First-principles data

| Crystal | System | Functional | Remark | Result |
|---|---|---|---|---|
| gaseous SiHClI | name: chloroiodosilyl radical | B2GP-PLYP-D3(BJ)//ωB97X-D3(BJ) | not checked against measurements | vertical ionization energy 8.46 eV; vertical electron affinity 1.60 eV; adiabatic electron affinity 2.50 eV; anion vertical detachment energy 3.12 eV |
| gaseous Ir(OMe) | name: methoxoiridium | CCSD(T)//ωB97X-D3(BJ) | not checked against measurements; not a one-electron transition, so may not be a spectrum's first strong band | vertical ionization energy 8.38 eV |
| gaseous SiMe(OH) | name: hydroxo(methyl)silicon | ωB97M-V//ωB97X-D3(BJ) | not checked against measurements | vertical ionization energy 8.55 eV; adiabatic ionization energy 8.17 eV |
| gaseous Ru(EtCp)Me | name: (ethylcyclopentadienyl)(methyl)ruthenium | PBE0-D3(BJ)//ωB97X-D3(BJ) | not checked against measurements | vertical ionization energy 6.96 eV; adiabatic ionization energy 6.66 eV; vertical electron affinity 0.16 eV |
| gaseous SiCl3(NEtMe) | name: trichloro(ethylmethylamino)silane | PBE0-D3(BJ)//ωB97X-D3(BJ) | not checked against measurements | vertical ionization energy 8.85 eV; adiabatic ionization energy 8.29 eV; adiabatic electron affinity 0.30 eV; anion vertical detachment energy 2.44 eV |
| gaseous Si(SiCl3)Cl2 | name: dichloro(trichlorosilyl)silicon | B2GP-PLYP-D3(BJ)//ωB97X-D3(BJ) | not checked against measurements | vertical ionization energy 8.55 eV; vertical electron affinity 2.12 eV; adiabatic electron affinity 3.05 eV; anion vertical detachment energy 3.77 eV |
| gaseous GeCl3(NiPr2) | name: trichloro(diisopropylamino)germane | r2SCAN-D4//ωB97X-D3(BJ) | not checked against measurements | vertical ionization energy 8.31 eV; adiabatic ionization energy 7.82 eV; adiabatic electron affinity 1.49 eV; anion vertical detachment energy 2.96 eV |
| gaseous GePhCl3 | name: trichloro(phenyl)germane | B2GP-PLYP-D3(BJ)//ωB97X-D3(BJ) | not checked against measurements | vertical ionization energy 9.79 eV; adiabatic ionization energy 9.49 eV; adiabatic electron affinity 1.27 eV; anion vertical detachment energy 3.06 eV |
| gaseous SiMeI | name: iodo(methyl)silicon | B2GP-PLYP-D3(BJ)//ωB97X-D3(BJ) | not checked against measurements | vertical ionization energy 8.52 eV; adiabatic ionization energy 8.16 eV; vertical electron affinity 0.95 eV; adiabatic electron affinity 1.16 eV; anion vertical detachment energy 1.26 eV |
| gaseous RuF | name: ruthenium monofluoride | r2SCAN-D4//ωB97X-D3(BJ) | not checked against measurements; includes a large, rough spin-orbit shift | vertical ionization energy 8.27 eV; adiabatic ionization energy 8.16 eV; adiabatic electron affinity 1.45 eV |
| gaseous SeMeCl | name: chloro(methyl)selenium | PBE0-D3(BJ)//ωB97X-D3(BJ) | not checked against measurements | vertical ionization energy 8.77 eV; adiabatic ionization energy 8.67 eV; adiabatic electron affinity 1.44 eV; anion vertical detachment energy 2.85 eV |
| gaseous EtCHO | name: propanal | CCSD(T)//ωB97X-D3(BJ) | - | vertical ionization energy 10.13 eV; adiabatic ionization energy 9.97 eV |
| gaseous OsCl4 | name: osmium tetrachloride | B2GP-PLYP-D3(BJ)//ωB97X-D3(BJ) | not checked against measurements; a ground state's spin is unsure | vertical ionization energy 9.67 eV; adiabatic ionization energy 8.73 eV; vertical electron affinity 3.58 eV; adiabatic electron affinity 4.02 eV |
| gaseous Zn(CH2Ph)Cl | name: (benzyl)chlorozinc | PBE0-D3(BJ)//ωB97X-D3(BJ) | - | vertical ionization energy 8.38 eV |
| gaseous ZnHCl | name: chlorohydridozinc | B2GP-PLYP-D3(BJ)//ωB97X-D3(BJ) | not checked against measurements | vertical ionization energy 11.51 eV; adiabatic ionization energy 11.27 eV; adiabatic electron affinity 0.22 eV; anion vertical detachment energy 1.31 eV |
| gaseous Ta(NH2)4 | name: tetraamidotantalum | CCSD(T)//ωB97X-D3(BJ) | not checked against measurements | vertical ionization energy 5.63 eV; adiabatic ionization energy 5.02 eV |